DFT results

CdIr3N (space group Pm-3m, No. 221) by MS2 → calculated energy gap 0.00 eV